{"formula": "bare Ru(0001)", "case": "reaction [S]* + HfCl4 → Cl* + [S]HfCl3* at a full inhibitor layer of benzenethiol (bound by PhSH → C6H5* + S* + ½ H2; 1.9 per nm²), 1.57 nm² cell", "xc": "r2SCAN+rVV10", "remark": "not checked against measurements; the separated products may be too high", "ΔE_rxn (separated reactants → separated products) [eV]": 4.60}
{"formula": "Mo(110) with a terrace O density of 8.0 per nm²", "case": "etch step *MoO + *O → MoO2(g) (the Mo is an adatom, and takes O from the terrace), 1.12 nm² cell", "xc": "RPBE//r2SCAN+rVV10", "remark": "not checked against measurements; the initial surface has a lower form", "ΔE_rxn (to adsorbed products) [eV]": 0.14, "ΔE_reaction (product adsorbed, most stable form found) [eV]": -0.45}